## Bi2MnTiO6 (bismuth manganese titanium oxide) (P21), (010) slab
DFT (r2SCAN) results
remark: may be polar
surface energy: 0.68 J/m2

## Ni3CuGe6 (I4/mmm), (211) surface, no spin
DFT (r2SCAN) results
remark: perhaps lowered by a distortion
surface energy: 0.72 J/m2